First-principles data

With HSE06, we obtain for a Sb substitutional on Pb in Pb2Ti3O8 (space group P-1) (1 out of 4) a calculated widest gap near the Fermi level of 1.866 eV, a calculated gap between filled and empty levels of 1.502 eV, a net spin moment of the cell of 1 μB and a largest spin moment on one atom of 0.653 μB.